Crystal & Space group & Case & expt. & Functional & Result \\
\hline
body-centered cubic metallic lithium & - & - & shear modulus 4.23 GPa (bcc), Young's modulus 11.47 GPa (bcc, 83 K), C11 13.1 GPa (A2, single crystal, 298 K, adiabatic), C12 11 GPa (single crystal, 300 K, adiabatic) & LDA & density of states within about 0.2 eV of the Fermi level 0.477 states/eV per atom; mean Fermi velocity 8.235 10⁵ m/s; shear modulus (Hill average) 4.93 GPa; Young's modulus (Hill average) 13.37 GPa; elastic constant C11 16.17 GPa; elastic constant C12 15.20 GPa \\
PtCuPTe2 & Cmc21 & +2% (100) biaxial strain & - & LAK & density of states within about 0.2 eV of the Fermi level 0.233 states/eV per atom \\
ordered Sb2Se0.5Te2.5 & Imm2 & under 4.5 GPa & - & r2SCAN-L & density of states within about 0.2 eV of the Fermi level 0.609 states/eV per atom \\
Sr6IrO & P-31m & - & - & HISS & density of states within about 0.2 eV of the Fermi level 0.561 states/eV per atom \\
Hg7In & Fm-3m & - & - & optB88-vdW & density of states within about 0.2 eV of the Fermi level 0.203 states/eV per atom \\
Sc3RuIr2Al3 & P-62m & [0001] axis strained uniaxially by -2.4% & - & r2SCAN & density of states within about 0.2 eV of the Fermi level 0.745 states/eV per atom; energy relative to the unstrained cell 3.379 meV/atom; uniaxial stress, positive in tension -2.760 GPa \\
MnSnGe & I4mm & - & - & PBEsol & density of states within about 0.2 eV of the Fermi level 0.493 states/eV per atom; mean Fermi velocity 5.066 10⁵ m/s; spin polarisation near the Fermi level -3.20 %; largest spin moment on one atom 2.466 μB \\
TaPt & Pm-3m & in the unit cell of TaCo & - & PBEsol+SOC & density of states within about 0.2 eV of the Fermi level 1.177 states/eV per atom \\
MgPd3 & Pmmn & at 12 GPa & - & PBEsol & density of states within about 0.2 eV of the Fermi level 0.728 states/eV per atom \\
Ca2Zn2GeSn & P-6m2 & - & - & r2SCAN & density of states within about 0.2 eV of the Fermi level 0.194 states/eV per atom; shear modulus (Hill average) 37.71 GPa; Young's modulus (Hill average) 90.59 GPa; elastic constant C11 136.0 GPa; elastic constant C12 38.57 GPa; elastic constant C13 23.99 GPa \\
Hf3TaBi2As2 & P3m1 & - & - & HSE06 & density of states within about 0.2 eV of the Fermi level 0.286 states/eV per atom \\
Lu3Co2Zn & P4/mmm & - & - & HSE06 & density of states within about 0.2 eV of the Fermi level 0.490 states/eV per atom; spin polarisation near the Fermi level 11.40 %; largest spin moment on one atom 1.608 μB \\